According to RPBE, an ordered alloy with Re on 1 of 16 W sites in W (Im-3m) (neutral W15Re cell of symmetry Pm-3m, in tension along [100], other stresses relaxed) (remark: not checked against measurements; earlier instabilities weren't tested) has a theoretical tensile strength, taken at the first true-stress peak of 26.3 GPa, an engineering strain corresponding to the ideal tensile strength of 12.5 % and an ideal tensile strength change (σ_alloy − σ_host)/σ_host of -4.2 %.